Calculated properties

[HSE06 on r²SCAN+rVV10 geometries] freestanding Hf0.5Zr0.5O2 membrane with (001) faces and 8 cation layers, derived from the polar oIII polymorph (Pca2_1), polar axis c, Hf and Zr in alternate planes, with 2 H2O taken up on each face and 1 × (H⁺ taken off on the positive face and H⁺ added on the negative face) per 26 Å² cell (remark: not checked against measurements; sensitive to the arrangement of H; the k-mesh can miss a band edge): ionization potential E_vac − E_VBM at the positively polarized surface = 6.75 eV, VBM depth below the vacuum level of the negative polar face = 5.86 eV, electron affinity of the positive polar surface = 1.56 eV, electron affinity E_vac − EC on the side with negative bound polarization charge = 0.68 eV, calculated bandgap energy (counting any surface states) = 5.18 eV
[one-shot HSE06 on r²SCAN+rVV10 orbitals and geometries] freestanding ZrO2 membrane with (011) faces and 8 cation layers, derived from the polar oIII polymorph (Pca2_1), polar axis c, at -1.5% biaxial strain, with 1 × (OH⁻ added on the positive face and H⁺ added on the negative face) per 37 Å² cell (remark: not checked against measurements; sensitive to the arrangement of H; the k-mesh can miss a band edge): ionization potential E_vac − E_VBM at the positively polarized surface = 7.62 eV, VBM depth below the vacuum level of the negative polar face = 6.74 eV, electron affinity of the positive polar surface = 2.45 eV, electron affinity E_vac − EC on the side with negative bound polarization charge = 1.57 eV, calculated bandgap energy (counting any surface states) = 5.17 eV
[r²SCAN+rVV10] unsupported (100) nanosheet comprising 8 cationic layers of t-HfO2 (P42/nmc), indexed on a 3.6 × 3.6 × 5.2 Å cell, with 3 × (O replaced by NH) on each face per 37 Å² cell (remark: not checked against measurements; it may have no barrier to the lower form; sensitive to the arrangement of H; only metastable; the k-mesh can miss a band edge): E_vac − E_VBM averaged over both surfaces = 4.69 eV, Eea averaged over the two sides = 0.94 eV, calculated bandgap energy (counting any surface states) = 3.75 eV